As measured, VSi2 (P6222) has a work function of 3.2 eV (298 K). Within GGA-PBEsol, the (001) surface plane of vanadium disilicide (VSi2) (#70) (d_slab = 6.2 Å) is found to have a work function of 4.25 eV.

Within vdW-DF, the (010) surface plane of TiVO4 (#65) (d_slab = 13.0 Å) is found to have a work function of 5.47 eV.

The (110) surface of MgZnSe2 (P4/mmm) (13.6 Å film) was studied in r²SCAN (remark: doubtful: the k-mesh, or the interpolation on it, may be too coarse), where its work function equals 5.24 eV.

The (010) surface plane of ordered Zr0.5Ti0.5Si (#11) (d_slab = 7.4 Å) was studied in LDA, where its work function equals 3.97 eV.